HISS predicts that Y$_3$InS (100) (space group Cmcm, #63) (5.8 Å film) has a calculated energy gap of 0.00 eV.
DFT (PBEsol) predicts that the (100) surface of Sn2HgS3 (space group I4/mmm) (3.9 Å film) has an E$_{vac}$ − E$_{VBM}$ of 5.36 eV.
DFT (PBEsol) predicts that Cu7Al (space group Fm-3m) has a density of states within about 0.4 eV of the Fermi energy of 0.297 states/eV per atom.
r2SCAN meta-GGA predicts that a zinc-on-aluminum substitution (next to 12 Sc) in Sc$_5$Al$_3$ (space group C2/m, #12) (1 in 12) has a density of states within about 0.4 eV of the Fermi energy of 0.947 states/eV per atom.